## monoclinic Zr3TaSe7Te (space group Cm), neutral Te interstitial (Te_i), supercell size: 36 atoms, reference: pure elements
r2SCAN results
remark: doubtful: it includes the strain energy of another functional's geometry
E_f: 3.02 eV